DFT results

crystal & space group & system & theory & remark & result \\
\hline
surface reaction CH3NCCH2(ads) → CH3NCCH(ads) + H(ads) on ScSi(010) with mixed Sc/Si termination (c < a < b) & - & - & rev-vdW-DF2 & this method missed its lab check & activation energy (Ea) relative to the adsorbed reactant state 0.87 eV; apparent activation energy relative to the gas-phase reactant -1.89 eV \\
amorphous HfO2 layer between (001)-oriented TiN electrodes with an additional 5.2 oxygen atoms per square nanometre & - & Ti atom (bonded to 5 N at 2.00 to 2.13 Å and 1 F at 2.17 Å; bonded to the added F; 4.1 Å into the electrode from the electrode's outer plane) at interstitial F (2.3 Å into the electrode from the electrode's outer plane) in a stack & PBEsol ΔSCF on r2SCAN geometries & atoms' shifts narrowly missed their lab check; one small model of the interface; the stack has a lower, rebuilt form; includes a wider rearrangement of the stack; atoms move off their sites; a lower structure may be missing & binding energy of the titanium 2p3/2 core level from the Fermi energy, calibrated using one experimental line 455.41 eV; Ti 2p XPS chemical shift from the mean line of the electrode interior in the defect-free stack -0.10 eV; initial-state Ti 2p CLS vs. the mean electrode-interior line without the defect -0.06 eV; Ti 2p final-state shift vs. the mean peak position in the electrode interior in the absence of the defect -0.04 eV \\
α-cristobalite SiO2(101) with 4.9 single silanols per nm² & - & etch step (*O)Si(OH)3 + HCOOH(g) → *OH + Si(OCHO)(OH)3(g) (HCOOH breaking the last Si-O back bond; once the site has reacted with 2 H2O), 1.63 nm² cell & HSE06-D3(BJ)//r2SCAN+rVV10 & r2SCAN+rVV10 missed its lab check on barriers & E(TS) − E(adsorbed reactants) 1.96 eV; ETS (relative to separated reactants) 1.09 eV; ΔE‡_rev (adsorbed products → TS) 1.40 eV; overall Ea (max. rise from any state to a later one, incl. desorption) 1.96 eV \\
amorphous HfO2 with 6.7×10¹⁴ OH/cm² & - & reaction PH2(tBu) → PH(tBu)* + H* (PH2(tBu) = (tert-butyl)phosphine), 1.19 nm² supercell & optB88-vdW//r2SCAN+rVV10 & r2SCAN+rVV10 missed its lab check on barriers; from a constrained structure, not a true saddle; one patch of a glass that a learned potential made & ETS − EIS, with the adsorbed state as initial state (IS) 2.06 eV; apparent activation energy relative to the separated reactants 0.97 eV \\
amorphous phase of In-Ga-Zn-O with 1:4:1 cation stoichiometry & - & O atom (neighbours Ga at 1.82 Å (which has 4 O), Ga at 1.88 Å (4 O), Zn at 1.99 Å (4 O); H at 2.27 Å; 2.27 Å from the defect) at interstitial H (charge -1; as H on metal; nearest metals Ga at 1.6 Å, Ga at 1.7 Å, Ga at 2.9 Å, Ga at 3.1 Å and Ga at 3.2 Å) & HSE06 on r2SCAN geometries & such values missed their lab check; a learned potential made the glass; usually not the lowest form at this charge; the sign means little, as η is near 1 & ¹⁷O C_Q -5.35 MHz; electric-field-gradient (EFG) asymmetry η 0.98 \\
3C-silicon carbide & - & Zn-on-C substitution, net charge +4, off-centre Zn in the optimised geometry, akin to an interstitial with an adjacent vacancy & HSE06 & from a small supercell, whose images affect the defect strongly & Zn–C distance for the 3 nearest C atoms among the neighbors of Zn and of its initial site 2.14 Å; Zn–C stretching force constant for the 3 nearest C atoms among the neighbors of Zn and of its initial site 4.3 eV/Å²; Zn–Si distance for the 3 nearest Si atoms among the neighbors of Zn and of its initial site 2.27 Å; Zn–Si stretching force constant for the 3 nearest Si atoms among the neighbors of Zn and of its initial site 8.4 eV/Å²; Zn–Si distance (4th nearest Si among the neighbors of Zn and of its original site) 3.39 Å; Zn–Si bond-stretching force constant (4th closest Si atom among the neighbours of Zn and of its original site) -0.1 eV/Å² \\
clean a-InGaZnO4 slab & - & F atom (in a molecule with no bond to the surface; bonded to Cl; 0.4 Å above the adsorbate-free surface's top heavy atom) of intact adsorbed ClF3, adsorbed at an areal density of 0.86/nm² & r2SCAN ΔSCF on r2SCAN+rVV10 geometries & its lab check passed, but had no case like this; one small patch, and a learned potential made the glass; partly dissociated, with a bond stretched by over 18%; at best metastable, as a reacted form is lower; less sure, as electrons probably drifted into a level that the hole pulls down & F 1s core-level binding energy (CLBE, from the surface's pre-adsorption vacuum level, aligned to one measured peak) 691.43 eV \\
*CCHCCHO → *CCHCCO + *H over Ru(10-15) & - & - & optB88-vdW//rev-vdW-DF2 & the same calculation in rev-vdW-DF2 missed its lab check & activation energy (Ea) relative to the adsorbed reactant state 1.09 eV \\
Ta in place of one Ir atom in the top plane of the Ir(100) surface & - & - & rev-vdW-DF2 & this method missed its lab check on pure metals; the real surface reconstructs, unlike this one & substitutional energy of Ta at the Ir site (μ_Ta and μ_Ir from the pure solids) -1.62 eV; energy of the impurity at this site relative to the same kind of site 3.8 Å deep (negative means more stable here) 0.30 eV \\
single Zr atom adsorbed on Mo(110) & - & - & transition-state theory on RPBE with r2SCAN+rVV10's prefactor & the same calculation in r2SCAN+rVV10 missed its lab check on barriers & k_hop per path along the easiest direction (T = 25 °C) 4.3e+07 s⁻¹; k_hop per path along the easiest direction (T = 100 °C) 3.6e+08 s⁻¹; k_hop per path along the easiest direction (T = 250 °C) 4.1e+09 s⁻¹; k_hop per path along the easiest direction (T = 400 °C) 1.6e+10 s⁻¹ \\
wurtzite Al0.75Sc0.25N with O on 6.25% of the anion sites and compensating vacancies on 2.08% of the cation sites & - & stress-free, one quasi-random Al35Sc12N45O3 cell, single domain & HSE06 & not checked against measurements & piezoelectric stress constant e33 2.04 C m⁻²; piezoelectric stress constant e31 -0.65 C m⁻²; piezoelectric stress constant e15 -0.26 C m⁻²; clamped-film piezoelectric coefficient e31,f -1.64 C m⁻² \\
elementary step Ti(CH3)Cl* → Ti(CH3)* + Cl* over the silicon-terminated (021) facet of C49-phase TiSi2 (axis convention a < c < b) & - & - & harmonic transition-state theory on RPBE//rev-vdW-DF2 & - & log10(kf/s⁻¹) at 200 °C 7.2; log10(kf/s⁻¹) at 300 °C 8.3; log10(kf/s⁻¹) at 400 °C 9.0; log10 kb (s⁻¹ per site, unit coverages) at 300 °C 11.9 \\
H3O⁺-assisted HF attack on SiH3–OSiH3 (molecular model of hydrogen silsesquioxane) in water with cleavage of the Si–O bond & - & associative route in 1 M pre-associated etchant with 3 extra explicit solvent waters & ωB97M-V/C-PCM//B3LYP-D4 & this method missed its lab check & maximum Gibbs energy rise from the reactants or any minimum to a later transition state at 25 °C 65.8 kJ/mol; log10 of the per-bond transition state theory rate in s⁻¹ at 25 °C with 1 M preformed etchant complex 1.3 \\
H_i in a-Ga-Zn-O (Ga:Zn = 1:5) & - & averaged over samples, EF at the CBM, relative to ½H2 & HSE06 & a learned potential made the glass; the activation energy is too high, to judge by measurements & sum of the lowest formation energy and the long-range migration barrier, charge +1 0.45 eV \\
neutral Bi atom interacting with a second neutral Bi atom in vacuum & - & lowest electronic state found, unrestricted calculation & scalar-relativistic PBE0 & unlike r2SCAN's & 2M_S at R = 0.7 Å 4 \\
2×1-reconstructed Si(001), otherwise H-terminated & - & reaction SiHCl* → Si* + HCl(g) (elimination from an adsorbed fragment; the group's Cl leaves with one of its own H atoms) bridging the two atoms of one dimer (Si and Si), 2.36 nm² surface cell & HSE06-D3(BJ)//r2SCAN+rVV10 with a ωB97M-V cluster correction & not checked against measurements & Ea 2.76 eV; ΔE‡_rev (adsorbed products) 0.48 eV \\
CH2CNH adsorbed on HfN(100) exposing both Hf and N atoms & - & - & optB88-vdW//rev-vdW-DF2 & the same calculation in rev-vdW-DF2 missed its lab check on binding energies & adsorption free energy in the harmonic approximation at 200 °C and 10 Pa -1.33 eV; adsorption free energy in the harmonic approximation at 300 °C and 10 Pa -1.05 eV; adsorption free energy in the harmonic approximation at 400 °C and 10 Pa -0.77 eV \\
oxygen-transfer redox reaction PtCl2(CO)(g) + N2O(g) → PtOCl2(CO)(g) + N2(g) & - & - & transition-state theory with Eckart tunneling on r2SCAN-D4//ωB97X-D3(BJ) & the same calculation in ωB97M-V missed its lab check on rates; needs a change of spin, so may be far slower; strong spin-orbit coupling is left out & base-10 logarithm of the bimolecular rate constant in cm³ molecule⁻¹ s⁻¹ for the singlet path at 100 °C in the high-pressure limit -25.8; base-10 logarithm of the bimolecular rate constant in cm³ molecule⁻¹ s⁻¹ for the singlet path at 200 °C in the high-pressure limit -23.0; base-10 logarithm of the bimolecular rate constant in cm³ molecule⁻¹ s⁻¹ for the singlet path at 300 °C in the high-pressure limit -21.2; base-10 logarithm of the bimolecular rate constant in cm³ molecule⁻¹ s⁻¹ for the singlet path at 400 °C in the high-pressure limit -19.9 \\
crystalline AsF5 & - & molecular solid, P63/mmc, 2 f.u. per primitive cell & rev-vdW-DF2 & this method missed its lab check on differences between like compounds; probably too high, as the crystal has no thermal expansion or disorder & entropy of sublimation at 298 K and 1 bar 140 J/(mol K) \\
hydroxylated α-Al2O3(0001), with 15.3 bridging OH per nm² & - & N atom (in C9H24HfN3; bonded to 2 C and Hf; one of 3 alike) of the adsorbed product of the step O-H* + Hf(NEtMe)4 → O-Hf(NEtMe)3* + HNEtMe, coverage 0.73 per nm² & PBEsol ΔSCF on r2SCAN+rVV10 geometries & not checked against measurements; the product may have lower forms & N 1s BE shift with respect to N attached to 2 C and one Hf in gas-phase tetrakis(ethylmethylamino)hafnium -1.53 eV \\
Ti2AlN & P63/mmc & W migration by the vacancy mechanism, on Al's site, paired with a vacancy of Al & HSE06 on r2SCAN geometries & not checked against measurements; a hybrid on so coarse a k-mesh is unreliable in a metal; activation energies built on it missed their lab check & activation energy for migration within the (001) plane 1.33 eV; highest saddle-point energy for solute jumps, relative to the most stable solute–vacancy pair 1.33 eV \\
β-Si3N4(0001) with a NH2 coverage of 6.0 nm⁻² and a NH coverage of 6.0 nm⁻² & - & etch step (*N)2(*NH)Si(NH2) + HF(g) → (*N)(*NH)SiF(NH2) + *NH (HF breaking the Si-N back bond (to *N), with a neighbouring group of the surface as the proton's relay), 1.50 nm² surface cell & transition-state theory on RPBE//r2SCAN+rVV10 & r2SCAN+rVV10 missed its lab check on barriers & log10 of the rate per vacant site in s⁻¹ for barrier crossing from the gas phase, 1 Torr and 25 °C -26.4; log10 of the rate per vacant site in s⁻¹ for barrier crossing from the gas phase, 1 Torr and 250 °C -14.1; log10 of the rate per vacant site in s⁻¹ for barrier crossing from the gas phase, 1 Torr and 600 °C -7.5; log10 of the rate constant (s⁻¹) from the adsorbed state at 25 °C -23.1; log10 of the rate constant (s⁻¹) from the adsorbed state at 250 °C -7.9; log10 of the rate constant (s⁻¹) from the adsorbed state at 600 °C 0.2 \\
one additional K atom in an H-free amorphous SiOC network with 9% C & - & net charge +1, mean of the cells & PBEsol on r2SCAN geometries & not checked against measurements; the glass is a bond-switching model; a lower path may be missing & effective migration barrier over 10 Å, measured from the lowest site 0.42 eV \\
amorphous In-Ga mixed oxide with a molar In-to-Ga ratio of 3:1 & - & O atom (bonded to 4 In; 3.93 Å from the defect) at interstitial H (charge -1; as a hydroxyl; nearest metals In at 2.6 Å, In at 2.7 Å, In at 2.8 Å, In at 2.9 Å and In at 3.1 Å) & HSE06 on r2SCAN geometries & such values missed their lab check; a learned potential made the glass; it may ionize in a larger cell; metals trap two of the electrons, and in HSE06 such forms are almost never as stable as charge +1; the sign means little, as η is near 1 & ¹⁷O C_Q -1.96 MHz \\
wurtzite AlN & P63mc & interstitial C, net spin 0 μB at charge +4 and 1 μB at charge +3 & DD-r2SCAN & one charge is never the lowest (negative U); the same atoms are lower as another defect; an unsure charge correction; such barriers missed their lab check, and real ones can be far lower & activation barrier for capture of an electron at charge +4, Marcus model 2.23 eV; classical h⁺ capture barrier (CCD curve crossing, q_initial = +3) 0.00 eV; ΔEb for h⁺ capture (Marcus), initial charge state +3 0.01 eV \\
gas-phase reaction AlH2(NEt2) → AlH3 + EtN=CHMe & - & - & CCSD(T)//PBE0-D3(BJ) & not checked against measurements & reaction enthalpy ΔHr at T = 298 K 167.5 kJ/mol \\